Calculated properties

| crystal | method | BE of H2O [kJ/mol] | BE of CH3CN [kJ/mol] | density ρ [g/cm3] | diameter of the largest sphere that can pass through the pores [Å] |
|---|---|---|---|---|---|
| tin in silica of framework type OFF containing 2 germanium atoms | PBE-D4 | 60.1 | 89.7 | 1.78 | 6.0 |